Crystal	Space group	experiment	Theory	Result
orthorhombic CaSnO3	-	thermal conductivity 0.03 W/(cm K), or 3 W/(m K) (ceramic, 337.4 K, sample density 5.08 g/cm3, water absorption 0.57%, longitudinal heat flow), thermal conductivity 0.0302 W/(cm K) (317.9 K, specimen density 5.08 g/cm3, 0.57% water absorption, second run)	hybrid DFT (HSE06)	HSE06 lattice thermal conductivity in the a direction at 300 K from the phonon BTE 6.33 W m-1 K-1; b-axis lattice thermal conductivity at 300 K (HSE06, phonon BTE) 6.98 W m-1 K-1; κL along c at 300 K (HSE06, phonon BTE) 6.78 W m-1 K-1; phonon mean free path at 50% cumulative lattice thermal conductivity at 300 K (BTE, HSE06) 39.3 nm; mean lattice contribution to the thermal conductivity at 300 K with all elements monoisotopic (Boltzmann equation, HSE06) 6.76 W m-1 K-1; 4-phonon scattering normalised by total scattering for heat-transporting modes at 300 K (phonon Boltzmann equation, HSE06 hybrid DFT) 12.9 %
Ca6Sn2NF	Fm-3m	-	DFT (r2SCAN)	compression modulus 50 GPa
BaAu2S2	I4_1/amd	-	Boltzmann equation in r²SCAN+rVV10	r2SCAN BTE coherent share of κ_lat at 300 K 9.81 %; ratio of κL in the most conductive direction to that in the least conductive at 300 K (Boltzmann transport, r²SCAN) 1.91; lattice thermal conductivity along the least conductive direction at 300 K (BTE, r2SCAN) 0.93 W m-1 K-1; r2SCAN BTE mode-averaged phonon linewidth normalized by frequency at 300 K 2.19 %; orientation-averaged phonon thermal conductivity at 300 K from r²SCAN Boltzmann transport calculations 1.50 W m-1 K-1
(110) NaAlTe2 surface	I4/mcm	-	DFT (r2SCAN)	VBM depth below vacuum 4.2 eV